* TiCo4Al3 in I4/mmm: r²SCAN average QTAIM charge of Ti 1.38 e, average QTAIM charge of Co -1.76 e, average QTAIM charge of Al 1.88 e
* CoSi64 in P-43m: r²SCAN principal component of the electric field gradient at the cobalt site -11.7 ×10²¹ V/m², quadrupole asymmetry parameter for cobalt 0.00, Co quadrupolar coupling magnitude 119 MHz, highest ν_NQR(Co) 25.5 MHz